Computed values

Task: estimate the WC result for MoNi7 [#187].
Answer: computed band gap 0.00 eV

Task: estimate the vdW-DF2 result for Co2Ni2Cu [#160].
Answer: computed band gap 0.00 eV